formula; functional; q_Mo (Hirshfeld, product 1) [e]; d(N–H) of the new bond in the second product [Å]; MBO of the newly formed N–H bond in product 2; Hirshfeld charge on N in the second product [e]
the gas-phase abstraction MoHCp(CO)3 + NH2 → MoCp(CO)3 + NH3; ωB97X-D3(BJ); 0.32; 1.01; 1.00; -0.33